Relaxed structures from a DFT study of interstitial Ga near the interface of amorphous SiO2 on amorphous InGaZnO4 (model 2)

They can include metastable forms and reference structures, such as a clean host or a free molecule. Learned potentials proposed many of the starting structures, and made any amorphous part.

A periodic cell (Ga21In20O150Si35Zn20, charge +1), relaxed in r2SCAN:
246
Lattice="11 0 0 0 11 0 0 0 26.7144" pbc="T T T"
O 6.994 1.354 0.008
In 8.399 5.808 0.022
O 7.61 3.77 0.079
In 0.036 9.025 0.088
O 3.557 8.963 0.196
Zn 9.059 1.185 0.266
Zn 10.633 3.564 0.627
O 6.675 6.9 0.775
Zn 5.909 0.143 0.928
O 6.831 9.467 0.936
O 9.777 10.559 1.001
Ga 2.573 10.497 1.132
Zn 2.715 7.443 1.237
O 9.794 7.807 1.322
Ga 5.104 4.264 1.6
Zn 2.22 2.566 1.671
O 4.091 5.99 1.726
O 4.258 0.058 1.772
O 9.489 2.453 1.848
O 1.448 9.169 1.807
O 0.986 4.084 2.05
O 8.991 5.328 2.065
O 1.649 0.848 2.18
In 8.55 9.24 2.279
In 7.704 3.52 2.445
Zn 10.749 6.526 2.353
Zn 10.556 0.731 2.471
O 3.695 3.403 2.596
In 5.791 6.828 2.726
O 1.598 6.831 2.864
O 6.574 1.992 3.368
In 2.812 5.221 3.41
O 7.563 7.722 3.507
Ga 4.579 10.318 3.469
O 8.94 10.842 3.549
Ga 1.646 8.592 3.624
In 10.901 3.569 3.744
O 3.551 8.804 3.679
O 6.76 5.223 3.817
O 6.362 10.21 3.809
Ga 8.52 5.965 3.874
Zn 4.797 2.394 4.014
Zn 1.887 0.808 4.292
O 0.144 1.626 4.257
Ga 7.374 0.703 4.428
O 9.049 4.072 4.416
O 4.419 6.389 4.408
O 10.159 6.666 4.359
O 3.843 0.682 4.479
O 0.914 10.006 4.613
O 1.482 4.59 5.047
Zn 10.051 0.09 5.181
Zn 6.891 8.731 5.171
O 4.335 3.813 5.301
Ga 5.659 5.224 5.404
O 1.777 7.764 5.509
Ga 3.694 7.796 5.498
O 8.613 1.371 5.676
O 5.014 9.066 5.994
O 8.345 9.592 6.12
Ga 2.679 3.6 6.163
In 0.203 6.324 6.158
O 6.613 6.8 6.185
O 6.144 1.012 6.277
O 2.34 1.778 6.298
In 8.995 3.291 6.437
In 4.274 0.114 6.532
O 6.88 4.241 6.493
Ga 1.066 9.476 6.46
O 10.967 10.965 6.936
O 3.973 6.661 7.01
O 9.466 5.336 7.07
O 2.682 9.854 7.24
Zn 7.862 0.391 7.305
Ga 0.844 1.488 7.428
Zn 6.202 2.644 7.406
O 10.898 3.065 7.403
Ga 7.671 5.814 7.364
O 10.859 8.3 7.435
Zn 5.535 7.782 7.53
Ga 9.039 8.839 7.616
O 2.847 4.108 7.899
O 8.072 2.288 8.156
O 1.052 6.057 8.169
Ga 2.969 5.965 8.365
O 8.187 7.412 8.399
O 4.385 0.621 8.607
Zn 0.089 4.44 8.788
O 8.358 10.136 8.803
Zn 3.332 2.482 8.879
O 1.645 1.427 9.082
O 5.395 3.035 9.088
O 7.181 5.24 9.109
O 5.381 8.744 9.096
Ga 0.653 7.809 9.23
In 3.499 9.717 9.179
O 2.56 7.723 9.512
O 4.169 5.753 9.807
Ga 8.716 6.165 9.837
Ga 8.597 2.692 9.857
Ga 5.648 4.638 9.959
O 0.511 9.577 10.014
Zn 9.823 10.562 10.045
O 9.964 1.497 10.17
O 9.488 4.376 10.165
O 10.331 7.06 10.24
In 7.021 8.929 10.326
In 5.217 1.306 10.497
Ga 0.697 1.969 10.536
O 1.023 3.815 10.784
O 3.614 2.596 10.862
O 7.35 2.139 11.128
Ga 3.708 7.067 11.132
O 3.491 10.59 11.071
O 7.879 7.107 11.2
O 6.089 10.603 11.343
O 8.728 9.725 11.533
Ga 2.712 3.912 11.659
In 1.56 10.101 11.745
O 5.871 4.721 11.788
Zn 10.557 4.657 11.928
O 5.303 7.847 11.883
O 0.911 1.088 12.112
O 2.981 5.672 12.232
O 2.698 8.252 12.245
In 9.652 7.934 12.27
In 7.632 0.386 12.461
Zn 6.913 3.369 12.696
O 10.775 6.287 12.85
In 6.688 6.394 12.791
In 4.391 9.622 12.778
Zn 1.472 7.015 13.151
O 0.302 9.049 13.292
O 2.559 3.408 13.425
O 6.153 1.812 13.487
O 8.092 4.732 13.498
O 10.346 3.458 13.601
O 9.025 0.75 13.828
O 8.159 7.572 13.842
O 2.449 10.457 13.798
In 0.939 2.083 13.909
O 5.604 10.448 14.212
In 3.475 5.041 14.265
O 5.286 6.181 14.426
Si 1.139 9.829 14.484
Si 9.175 4.098 14.559
Si 5.605 0.967 14.773
O 0.177 0.046 15.001
O 2.171 6.477 15.042
Si 9.532 10.997 15.134
O 4.151 1.505 15.263
O 8.917 9.531 15.309
O 8.281 3.03 15.393
Si 8.17 8.115 15.365
O 4.03 8.202 15.613
O 9.845 5.019 15.733
Si 5.302 7.199 15.726
O 1.435 8.882 15.749
O 1.63 2.43 15.753
O 6.612 8.098 15.837
O 6.612 1.14 16.047
Si 2.519 7.728 16.03
Si 3.151 2.374 16.169
O 3.848 3.955 16.168
O 9.212 0.814 16.481
Si 7.994 1.869 16.476
O 8.95 7.284 16.492
O 5.077 6.187 16.97
Si 9.377 5.842 17.054
Si 4.618 4.715 17.439
O 2.527 7.432 17.602
O 3.158 1.915 17.707
O 8.129 5.117 17.786
O 5.871 3.838 17.872
O 7.997 2.46 17.976
O 10.497 6.082 18.195
O 0.732 0.761 18.447
Si 7.38 3.86 18.462
O 3.599 4.819 18.661
Si 2.016 1.731 18.832
Si 2.526 7.886 19.153
O 1.411 3.152 19.306
O 9.828 9.754 19.291
O 2.929 9.433 19.364
Si 10.83 0.023 19.591
Si 10.824 6.513 19.728
O 1.071 7.53 19.729
O 2.875 1.02 20.02
O 3.579 7.04 20.018
O 7.411 3.941 20.069
Si 3.784 5.455 20.148
O 9.912 1.11 20.395
O 0.153 5.139 20.543
O 9.664 7.39 20.466
Si 2.528 10.519 20.508
Si 9.275 8.957 20.64
O 0.933 10.451 20.646
Si 1.279 3.976 20.691
O 5.279 5.312 20.669
O 7.688 9.011 21.023
O 2.688 4.705 21.064
Si 6.5 4.483 21.29
Si 9.381 0.562 21.834
O 0.984 2.863 21.829
O 9.808 9.95 21.876
O 3.175 10.242 21.939
O 7.756 0.506 21.951
O 5.823 3.236 22.069
O 7.346 5.456 22.231
Si 7.245 9.973 22.283
O 5.661 9.794 22.401
O 10.03 1.494 22.984
Si 4.353 10.522 22.981
O 4.716 1.081 23.135
Si 0.446 2.256 23.211
Si 5.255 2.559 23.391
O 9.603 4.98 23.429
O 8.839 7.399 23.375
Si 8.245 5.884 23.498
O 7.86 9.715 23.777
O 1.386 1.214 24.05
O 3.962 3.343 24.046
O 0.974 5.994 24.241
O 0.452 3.469 24.271
Si 8.896 8.642 24.415
O 3.893 9.956 24.424
O 6.452 2.616 24.495
Si 10.788 4.909 24.498
O 3.251 7.372 24.768
O 7.483 5.681 24.878
O 10.337 9.136 24.876
Si 2.094 6.383 25.338
Si 4.024 8.666 25.388
O 5.614 8.355 25.461
Si 3.504 3.529 25.567
Si 1.268 1.272 25.676
O 2.842 4.968 25.836
O 8.19 8.13 25.831
Si 6.553 2.808 26.083
O 10.275 4.987 26.056
O 2.498 2.365 26.21
O 10.885 1.852 26.296
O 1.613 10.813 26.276
O 4.927 3.312 26.474
O 1.367 7.109 26.581
Si 6.753 8.245 26.571

A periodic cell (Ga21In20O150Si35Zn20, charge +1), relaxed in r2SCAN:
246
Lattice="11 0 0 0 11 0 0 0 26.7144" pbc="T T T"
In 0.123 9.038 0.045
O 6.981 1.405 0.112
In 8.583 6.092 0.125
Zn 8.963 0.967 0.179
O 3.491 9.022 0.189
Zn 10.573 3.391 0.564
O 6.663 3.924 0.728
O 6.794 7.035 0.836
O 7.024 9.629 1.007
O 9.857 10.464 1.019
O 9.937 7.583 1.174
Ga 2.586 10.569 1.163
Zn 2.885 7.552 1.302
Zn 6.163 0.326 1.55
Zn 0.292 6.174 1.564
O 9.399 2.298 1.664
Zn 2.271 2.679 1.675
O 4.154 6.022 1.698
Ga 5.188 4.519 1.761
O 1.431 9.236 1.827
O 4.291 10.968 1.856
O 0.914 4.164 1.969
O 9.044 5.144 1.953
O 1.666 0.955 2.15
In 8.739 9.144 2.302
Zn 10.559 0.801 2.452
In 7.881 3.375 2.607
O 3.829 3.455 2.586
O 1.695 6.867 2.778
In 5.732 7.333 2.786
O 6.554 1.786 3.151
O 6.311 4.859 3.301
In 2.87 5.285 3.413
Ga 4.551 10.154 3.532
O 8.966 10.838 3.53
Ga 8.927 5.98 3.64
O 8.036 7.588 3.62
Ga 1.532 8.579 3.629
O 3.385 8.786 3.845
O 6.377 10.158 3.818
In 0.021 3.847 3.908
Zn 4.793 2.266 3.968
O 0.153 1.802 4.186
Zn 1.866 0.849 4.283
O 8.935 4.081 4.34
O 10.628 6.072 4.294
O 3.825 0.608 4.477
Ga 7.361 0.62 4.473
O 4.313 6.272 4.551
O 0.832 10.046 4.608
Zn 10.098 0.204 5.13
O 1.722 4.514 5.051
Zn 6.914 8.625 5.135
Ga 5.697 5.11 5.173
O 4.531 3.568 5.418
O 1.665 7.78 5.54
Ga 3.624 7.776 5.548
O 8.611 1.413 5.621
O 6.569 6.745 6.042
O 4.998 9.056 5.983
O 8.27 9.615 6.127
O 6.15 0.994 6.211
Ga 2.83 3.527 6.175
O 2.343 1.736 6.31
O 6.944 4.237 6.338
In 0.229 6.343 6.278
In 8.989 3.307 6.432
In 4.266 0.081 6.527
Ga 1.022 9.504 6.468
O 10.932 0.01 6.927
O 9.446 5.36 7.032
O 3.88 6.802 7.132
Zn 7.841 0.409 7.295
Zn 6.139 2.697 7.277
Ga 7.637 5.824 7.262
O 2.64 9.853 7.257
Ga 0.84 1.512 7.436
O 10.889 3.094 7.399
Zn 5.551 7.779 7.486
O 10.816 8.323 7.47
Ga 8.989 8.864 7.615
O 2.858 4.109 7.899
O 8.027 2.299 8.118
O 1.032 6.05 8.256
O 8.113 7.413 8.324
Ga 2.944 5.954 8.414
O 4.379 0.613 8.594
Zn 0.087 4.413 8.847
O 8.322 10.149 8.813
Zn 3.319 2.481 8.891
O 5.386 3.048 9.011
O 7.142 5.233 9.014
O 1.624 1.453 9.096
O 5.377 8.74 9.072
In 3.497 9.697 9.177
Ga 0.618 7.834 9.276
O 2.515 7.743 9.601
Ga 8.558 2.695 9.823
Ga 8.648 6.17 9.781
Ga 5.626 4.641 9.917
O 4.128 5.742 9.851
O 0.447 9.585 10.064
Zn 9.77 10.576 10.067
O 9.934 1.513 10.151
O 9.44 4.383 10.16
O 10.25 7.079 10.214
In 6.968 8.938 10.343
In 5.243 1.331 10.445
Ga 0.661 1.968 10.55
O 0.999 3.818 10.794
O 3.651 2.636 10.857
O 7.322 2.131 11.105
O 3.452 10.584 11.064
Ga 3.669 7.085 11.168
O 7.833 7.103 11.169
O 6.045 10.623 11.346
O 8.676 9.729 11.551
Ga 2.706 3.924 11.659
O 5.905 4.731 11.74
In 1.538 10.104 11.764
Zn 10.513 4.656 11.939
O 5.279 7.871 11.886
O 0.874 1.095 12.125
In 9.621 7.936 12.244
O 2.952 5.682 12.257
O 2.687 8.268 12.319
In 7.581 0.383 12.489
Zn 6.921 3.386 12.671
O 10.759 6.301 12.825
In 6.663 6.402 12.783
In 4.367 9.655 12.785
Zn 1.434 7.045 13.2
O 0.278 9.057 13.318
O 2.549 3.413 13.424
O 6.174 1.852 13.506
O 8.076 4.729 13.534
O 10.33 3.461 13.623
O 8.147 7.567 13.832
O 2.415 10.499 13.818
O 8.976 0.738 13.86
In 0.934 2.088 13.926
O 5.607 10.49 14.2
In 3.432 5.06 14.283
O 5.256 6.197 14.417
Si 1.114 9.851 14.502
Si 9.165 4.1 14.593
Si 5.605 1.005 14.778
O 0.149 0.07 15.019
O 2.139 6.492 15.09
O 4.142 1.545 15.232
Si 9.503 10.989 15.158
O 8.939 9.5 15.328
Si 8.149 8.105 15.359
O 8.296 3.038 15.46
O 4.006 8.226 15.601
Si 5.281 7.227 15.706
O 1.637 2.485 15.762
O 9.85 5.031 15.753
O 6.581 8.143 15.79
O 1.418 8.908 15.771
O 6.582 1.171 16.075
Si 2.504 7.757 16.057
Si 3.164 2.415 16.159
O 3.873 3.989 16.182
O 9.17 0.785 16.515
Si 7.976 1.868 16.523
O 8.852 7.245 16.513
O 5.083 6.229 16.968
Si 9.402 5.849 17.085
Si 4.66 4.749 17.447
O 2.552 7.49 17.635
O 3.195 1.936 17.687
O 5.938 3.902 17.863
O 8.256 5.077 17.928
O 7.98 2.431 18.038
O 10.568 6.189 18.158
O 0.774 0.779 18.423
Si 7.412 3.849 18.538
O 3.677 4.823 18.7
Si 2.046 1.765 18.803
Si 2.586 7.911 19.197
O 1.432 3.186 19.266
O 9.896 9.763 19.265
O 2.987 9.456 19.433
Si 10.875 0.049 19.573
Si 10.869 6.545 19.718
O 1.144 7.525 19.793
O 2.915 1.078 19.992
O 3.664 7.052 20.024
O 7.369 3.908 20.151
Si 3.818 5.463 20.19
O 9.924 1.132 20.343
O 0.134 5.139 20.501
O 9.709 7.418 20.461
Si 2.577 10.592 20.523
Si 9.314 8.984 20.61
Si 1.276 3.993 20.66
O 0.979 10.518 20.652
O 5.266 5.275 20.823
O 7.724 9.023 20.987
O 2.661 4.748 21.058
Si 6.489 4.423 21.411
Si 9.377 0.598 21.78
O 0.988 2.863 21.786
O 9.832 9.992 21.838
O 7.753 0.519 21.888
O 3.246 10.424 21.956
O 5.835 3.168 22.202
Si 7.272 9.982 22.246
O 7.336 5.345 22.407
O 5.692 9.769 22.395
O 9.993 1.558 22.925
Si 4.421 10.524 23.03
Si 0.442 2.252 23.165
O 4.921 1.011 23.403
O 8.756 7.367 23.432
O 9.696 5.007 23.453
Si 5.273 2.561 23.561
Si 8.291 5.817 23.619
O 7.928 9.755 23.729
O 1.317 1.142 23.991
O 3.862 3.239 24.082
O 0.523 3.456 24.242
O 1.05 5.995 24.308
Si 8.915 8.657 24.398
O 3.842 9.854 24.375
Si 10.871 4.891 24.526
O 6.381 2.846 24.738
O 10.393 9.073 24.83
O 3.356 7.288 24.907
O 7.683 5.55 25.074
Si 2.18 6.303 25.42
Si 4.055 8.671 25.434
Si 1.117 1.182 25.613
Si 3.346 3.375 25.596
O 5.653 8.491 25.578
O 8.211 8.25 25.84
O 2.842 4.87 25.899
O 10.673 1.711 26.117
O 10.371 4.937 26.097
O 2.212 2.341 26.199
Si 6.228 2.76 26.342
O 1.554 10.777 26.28
O 4.591 2.934 26.587
O 1.448 6.991 26.7
Si 6.818 8.403 26.666

A periodic cell (Ga21In20O150Si35Zn20, charge +2, net moment 1 μB), relaxed in r2SCAN:
246
Lattice="11 0 0 0 11 0 0 0 26.7144" pbc="T T T"
Ga 5.474 5.588 0.085
In 8.733 6.16 0.115
In 0.087 9.044 0.05
Zn 8.967 1.07 0.192
O 6.97 1.503 0.195
O 3.491 9.026 0.167
Zn 10.623 3.449 0.594
O 6.731 4.097 0.565
O 6.701 6.991 0.77
O 6.842 9.58 1.027
O 9.774 10.492 1.002
Ga 2.562 10.543 1.131
Zn 2.743 7.524 1.221
O 9.837 7.697 1.255
Zn 6.098 0.395 1.52
O 4.289 6.176 1.537
O 9.395 2.375 1.706
Zn 2.246 2.598 1.663
O 4.247 0.023 1.831
O 1.446 9.179 1.831
O 0.889 4.125 2.012
O 9.014 5.282 2.018
O 1.603 0.878 2.135
Zn 10.905 6.369 2.275
In 8.61 9.22 2.297
Zn 10.529 0.772 2.439
In 7.807 3.466 2.526
O 3.589 3.351 2.741
O 1.721 6.8 2.812
In 5.792 6.889 2.826
O 6.535 1.886 3.192
In 2.938 5.19 3.269
O 7.631 7.679 3.51
Ga 4.532 10.251 3.507
O 8.927 10.849 3.542
O 6.759 5.123 3.64
Ga 1.665 8.566 3.628
O 3.592 8.692 3.655
Ga 8.585 5.925 3.809
O 6.352 10.204 3.758
Zn 4.738 2.372 3.934
In 0.046 3.651 3.859
O 0.136 1.658 4.211
Zn 1.884 0.833 4.266
O 9.077 4.033 4.346
O 10.267 6.564 4.257
O 4.446 6.296 4.393
O 3.832 0.634 4.501
Ga 7.331 0.693 4.474
O 0.946 10.009 4.6
O 1.587 4.637 5.045
Zn 10.065 0.118 5.155
Zn 6.916 8.732 5.186
Ga 5.735 5.128 5.333
O 4.487 3.694 5.413
Ga 3.708 7.743 5.49
O 1.795 7.759 5.477
O 8.624 1.401 5.637
O 5.035 9.038 5.941
In 0.254 6.338 6.149
O 6.623 6.752 6.094
O 8.375 9.6 6.092
O 6.185 0.982 6.205
Ga 2.763 3.617 6.154
O 2.339 1.81 6.262
In 9.037 3.296 6.436
O 6.986 4.215 6.421
In 4.297 0.106 6.531
Ga 1.085 9.512 6.455
O 10.987 0.006 6.904
O 9.495 5.366 6.938
O 3.984 6.665 7.007
O 2.71 9.846 7.232
Zn 7.919 0.411 7.312
Zn 6.213 2.654 7.343
Ga 7.716 5.825 7.303
Ga 0.871 1.523 7.419
O 10.919 3.099 7.407
O 10.888 8.323 7.407
Zn 5.566 7.752 7.503
Ga 9.065 8.85 7.603
O 2.845 4.13 7.897
O 8.081 2.285 8.137
O 1.066 6.078 8.173
O 8.202 7.404 8.33
Ga 2.982 5.986 8.376
O 4.42 0.635 8.581
Zn 0.181 4.433 8.837
O 8.384 10.137 8.784
Zn 3.357 2.509 8.874
O 5.413 3.062 9.028
O 7.21 5.24 9.04
O 5.421 8.77 9.036
O 1.675 1.451 9.068
Ga 0.668 7.832 9.228
In 3.53 9.725 9.18
O 2.577 7.738 9.514
Ga 8.616 2.697 9.843
O 4.204 5.784 9.793
Ga 8.721 6.173 9.811
Ga 5.678 4.658 9.922
O 0.518 9.595 10.01
O 9.989 1.506 10.134
Zn 9.819 10.569 10.062
O 9.503 4.387 10.15
O 10.319 7.094 10.205
In 7 8.935 10.348
In 5.264 1.347 10.468
Ga 0.716 1.968 10.529
O 3.663 2.635 10.845
O 1.041 3.824 10.767
O 7.364 2.144 11.11
Ga 3.727 7.081 11.141
O 3.49 10.603 11.059
O 7.882 7.109 11.176
O 6.084 10.63 11.323
O 8.713 9.735 11.534
Ga 2.735 3.926 11.657
O 5.929 4.744 11.743
In 1.566 10.111 11.747
Zn 10.557 4.652 11.941
O 5.327 7.887 11.858
O 0.919 1.105 12.111
O 3.008 5.684 12.228
In 9.657 7.945 12.259
O 2.718 8.265 12.255
In 7.603 0.383 12.493
Zn 6.946 3.394 12.679
O 10.798 6.304 12.813
In 6.701 6.409 12.791
In 4.388 9.652 12.784
Zn 1.481 7.043 13.17
O 0.308 9.065 13.289
O 2.557 3.429 13.416
O 6.176 1.859 13.49
O 8.096 4.745 13.528
O 10.343 3.472 13.618
O 8.175 7.587 13.834
O 2.447 10.476 13.8
O 9.002 0.75 13.853
In 0.941 2.097 13.917
O 5.643 10.496 14.178
In 3.464 5.061 14.28
O 5.273 6.218 14.403
Si 1.135 9.851 14.488
Si 9.179 4.112 14.593
Si 5.622 1.01 14.771
O 0.173 0.074 15
O 2.167 6.5 15.063
Si 9.526 0.006 15.158
O 4.153 1.529 15.231
O 8.956 9.519 15.332
Si 8.166 8.123 15.364
O 8.301 3.051 15.451
O 4.019 8.234 15.605
O 1.652 2.488 15.747
Si 5.296 7.236 15.705
O 9.855 5.042 15.756
O 6.595 8.152 15.786
O 1.424 8.904 15.754
Si 2.515 7.758 16.049
O 6.603 1.179 16.063
Si 3.176 2.408 16.154
O 3.898 3.977 16.17
O 9.194 0.813 16.509
Si 7.989 1.887 16.524
O 8.867 7.259 16.516
O 5.094 6.223 16.954
Si 9.397 5.855 17.089
Si 4.658 4.75 17.447
O 2.541 7.49 17.626
O 3.181 1.934 17.684
O 5.921 3.908 17.913
O 8.236 5.092 17.92
O 7.979 2.452 18.039
O 10.557 6.179 18.168
O 0.746 0.774 18.404
Si 7.409 3.866 18.557
O 3.635 4.84 18.667
Si 2.017 1.764 18.787
O 1.396 3.185 19.246
Si 2.563 7.912 19.189
O 9.853 9.761 19.257
O 2.963 9.456 19.427
Si 10.841 0.044 19.55
Si 10.85 6.544 19.726
O 1.121 7.529 19.788
O 2.873 1.078 19.985
O 3.636 7.051 20.022
O 7.385 3.942 20.178
Si 3.785 5.46 20.164
O 9.895 1.128 20.326
O 0.114 5.139 20.516
O 9.685 7.415 20.468
Si 2.536 10.591 20.509
Si 1.252 3.984 20.645
Si 9.281 8.979 20.603
O 0.938 10.506 20.632
O 5.239 5.263 20.779
O 2.642 4.733 21.04
O 7.689 9.016 20.986
Si 6.453 4.439 21.411
Si 9.347 0.595 21.761
O 0.971 2.847 21.769
O 9.791 9.987 21.838
O 7.724 0.526 21.87
O 3.185 10.432 21.956
O 5.808 3.182 22.206
Si 7.229 9.996 22.222
O 5.646 9.808 22.365
O 7.214 5.397 22.459
O 9.967 1.544 22.912
Si 4.376 10.555 23.005
Si 0.413 2.242 23.142
O 4.85 1.044 23.397
O 9.553 4.981 23.489
O 8.726 7.386 23.462
Si 5.231 2.586 23.564
Si 8.194 5.86 23.645
O 7.854 9.766 23.728
O 1.288 1.15 23.996
O 3.839 3.297 24.099
O 0.459 3.457 24.207
O 0.947 5.998 24.256
Si 8.87 8.7 24.393
O 3.829 9.875 24.364
Si 10.789 4.877 24.491
O 6.354 2.838 24.74
O 10.336 9.117 24.846
O 3.279 7.291 24.856
O 7.591 5.691 25.141
Si 2.06 6.343 25.375
Si 3.984 8.666 25.39
O 5.586 8.382 25.527
Si 1.095 1.196 25.613
Si 3.314 3.415 25.615
O 2.732 4.905 25.896
O 8.169 8.301 25.865
O 10.67 1.754 26.146
O 10.309 4.919 26.065
O 2.198 2.345 26.201
O 1.507 10.774 26.274
Si 6.202 2.832 26.351
O 4.569 2.972 26.591
O 1.341 7.109 26.605
Si 6.745 8.43 26.615

A periodic cell (Ga21In20O150Si35Zn20, charge +3), relaxed in r2SCAN:
246
Lattice="11 0 0 0 11 0 0 0 26.7144" pbc="T T T"
In 10.971 9.128 0.09
Zn 9.123 1.404 0.204
O 3.489 8.957 0.164
In 8.489 6.17 0.395
Zn 6.04 0.616 0.584
Zn 10.841 3.688 0.699
O 6.77 9.779 0.689
O 6.756 4.261 0.856
O 9.712 10.697 0.934
O 6.503 7.158 0.999
Ga 2.631 10.522 1.054
Zn 2.586 7.481 1.179
Ga 4.979 4.616 1.285
O 9.66 7.926 1.373
O 4.384 0.275 1.477
Zn 2.459 2.559 1.653
O 4.047 6.124 1.73
O 1.433 9.242 1.793
O 9.588 2.62 1.855
O 1.77 0.883 2.139
O 1.198 4.057 2.138
O 9.092 5.446 2.231
In 8.375 9.463 2.253
Zn 10.633 0.784 2.412
O 3.98 3.52 2.406
Zn 10.693 6.86 2.613
In 7.877 3.587 2.66
O 1.61 6.892 2.885
In 5.505 7.268 2.888
O 3.855 8.849 3.194
Ga 4.725 10.5 3.165
O 6.63 2.085 3.331
In 2.815 5.215 3.421
O 7.495 7.84 3.505
O 9.012 10.959 3.53
O 6.625 5.266 3.61
Ga 1.9 8.658 3.579
O 6.477 10.309 3.654
In 10.923 3.623 3.755
Zn 4.84 2.465 3.945
Ga 8.374 6.134 3.943
O 0.203 1.66 4.182
O 3.952 0.706 4.342
Zn 1.968 0.863 4.26
Ga 7.398 0.798 4.458
O 9.055 4.158 4.466
O 4.328 6.468 4.477
O 10.032 6.816 4.495
O 1.164 10.042 4.572
Zn 10.109 0.167 5.147
O 4.212 3.903 5.113
O 1.439 4.646 5.053
Zn 6.933 8.842 5.165
Ga 5.644 5.23 5.299
O 1.88 7.781 5.475
O 8.681 1.437 5.671
Ga 3.716 7.761 5.774
O 5.066 9.055 5.907
O 6.712 6.769 6.015
Ga 2.645 3.621 6.143
O 8.383 9.666 6.106
O 6.206 1.02 6.176
O 2.389 1.777 6.216
In 0.186 6.354 6.2
O 6.822 4.225 6.4
Ga 1.135 9.49 6.413
In 4.333 0.107 6.45
In 9.069 3.308 6.487
O 0.049 10.983 6.849
O 9.469 5.324 7.106
O 4.157 6.633 7.15
O 2.79 9.768 7.171
Zn 7.948 0.416 7.317
Ga 7.66 5.772 7.297
Ga 0.905 1.499 7.404
Zn 6.24 2.635 7.397
O 0 3.1 7.375
O 10.899 8.316 7.376
Zn 5.787 7.783 7.525
Ga 9.065 8.848 7.594
O 2.92 4.115 7.856
O 8.096 2.311 8.149
O 1.098 6.056 8.15
O 8.119 7.425 8.284
Ga 3.009 5.958 8.414
O 4.434 0.626 8.526
Zn 0.137 4.443 8.847
O 8.414 10.139 8.784
Zn 3.384 2.488 8.851
O 1.704 1.421 9.043
O 7.162 5.254 9.043
O 5.461 8.797 9.03
O 5.433 3.025 9.073
Ga 0.684 7.835 9.221
In 3.567 9.716 9.152
O 2.591 7.727 9.493
Ga 8.695 6.171 9.784
Ga 8.615 2.68 9.881
O 4.154 5.708 9.867
Ga 5.667 4.628 9.957
O 0.529 9.593 9.986
O 10.016 1.506 10.081
O 10.289 7.105 10.129
Zn 9.826 10.568 10.082
O 9.477 4.384 10.155
In 7.006 8.934 10.379
In 5.222 1.309 10.494
Ga 0.742 1.964 10.501
O 1.034 3.823 10.74
O 3.626 2.616 10.828
O 3.506 10.598 11.031
O 7.369 2.12 11.137
Ga 3.726 7.06 11.169
O 7.88 7.097 11.169
O 6.075 10.615 11.348
O 8.712 9.735 11.54
Ga 2.725 3.929 11.645
In 1.576 10.107 11.723
O 5.924 4.72 11.768
Zn 10.536 4.629 11.94
O 5.327 7.869 11.861
O 0.913 1.093 12.082
O 2.716 8.265 12.241
O 2.98 5.679 12.254
In 9.649 7.94 12.251
In 7.578 0.371 12.53
Zn 6.939 3.37 12.71
O 10.798 6.304 12.755
In 6.704 6.389 12.8
In 4.381 9.637 12.79
Zn 1.478 7.024 13.161
O 0.308 9.057 13.258
O 2.559 3.396 13.397
O 6.125 1.849 13.505
O 8.103 4.734 13.518
O 10.35 3.468 13.613
O 9.008 0.756 13.845
O 8.171 7.575 13.826
O 2.443 10.474 13.775
In 0.941 2.075 13.898
O 5.629 10.482 14.188
In 3.45 5.021 14.29
O 5.264 6.18 14.403
Si 1.131 9.839 14.461
Si 9.179 4.098 14.588
Si 5.594 0.993 14.794
O 0.169 0.056 14.981
O 2.149 6.475 15.038
Si 9.524 10.998 15.148
O 4.133 1.492 15.298
O 8.925 9.522 15.306
O 8.291 3.03 15.425
Si 8.157 8.115 15.357
O 4.008 8.203 15.593
O 1.621 2.455 15.738
Si 5.283 7.202 15.702
O 1.419 8.887 15.72
O 9.84 5.027 15.759
O 6.587 8.113 15.783
Si 2.498 7.733 16.021
O 6.605 1.155 16.061
Si 3.131 2.377 16.191
O 3.842 3.953 16.188
O 9.201 0.804 16.5
Si 7.99 1.87 16.506
O 8.888 7.268 16.503
O 5.067 6.195 16.953
Si 9.359 5.846 17.082
Si 4.612 4.731 17.451
O 2.492 7.451 17.595
O 3.101 1.937 17.732
O 5.863 3.859 17.902
O 8.15 5.101 17.862
O 7.977 2.452 18.014
O 10.486 6.133 18.204
O 0.646 0.844 18.49
Si 7.365 3.853 18.509
O 3.597 4.846 18.678
Si 1.958 1.784 18.858
Si 2.497 7.92 19.142
O 1.374 3.215 19.329
O 2.865 9.478 19.336
O 9.772 9.809 19.299
Si 10.762 0.08 19.625
Si 10.795 6.551 19.741
O 1.06 7.545 19.755
O 2.807 1.061 20.048
O 3.582 7.095 19.997
O 7.338 3.924 20.132
Si 3.748 5.509 20.155
O 9.833 1.114 20.493
O 9.634 7.427 20.488
Si 2.466 10.546 20.494
O 0.08 5.179 20.578
Si 9.237 8.992 20.629
Si 1.23 4.04 20.707
O 5.224 5.335 20.742
O 0.873 10.483 20.658
O 7.642 9.041 20.997
O 2.626 4.795 21.071
Si 6.313 4.317 21.312
Si 9.375 0.531 21.942
O 0.935 2.933 21.858
O 5.533 3.034 21.915
O 9.777 9.913 21.918
O 3.123 10.236 21.916
O 7.763 0.452 22.185
Si 7.202 9.911 22.311
O 5.612 9.852 22.428
O 7.028 5.05 22.566
Si 4.268 10.525 22.982
O 10.057 1.478 23.072
Si 0.453 2.297 23.238
O 4.535 1.072 23.299
Si 5.035 2.577 23.365
O 9.4 4.548 23.596
O 7.771 9.356 23.743
Si 8.006 5.333 23.774
O 8.514 6.862 23.806
O 3.735 3.442 23.924
O 1.415 1.262 24.062
O 0.646 6.077 24.246
O 0.516 3.511 24.334
O 3.805 9.916 24.407
O 6.201 2.796 24.467
Si 8.734 8.32 24.49
Si 10.646 4.836 24.578
O 3.033 7.396 24.72
O 10.178 8.802 24.923
O 7.391 4.858 25.287
Si 1.825 6.473 25.284
Si 3.897 8.631 25.342
Si 3.331 3.687 25.445
O 5.471 8.219 25.449
Si 1.305 1.336 25.68
O 2.532 5.043 25.779
Si 6.559 3.47 25.936
O 7.985 7.947 25.945
O 10.112 4.986 26.142
O 2.554 2.413 26.197
O 10.965 1.968 26.35
O 4.795 3.8 26.282
O 1.565 10.847 26.259
O 7.204 2.001 26.602
O 1.183 7.204 26.573
Si 6.549 8.364 26.622
